Simulation summary

r²SCAN+D3(BJ) run on cubic Te (tellurium) (space group Pm-3m, #221) finished: electronic DOS in a window of about ±0.2 eV centered on the Fermi energy = 0.547 states/eV per atom
vdW-DF-cx run on CaCoO2 (space group P4/mmm) finished: ΔEf = -2.18 eV atom⁻¹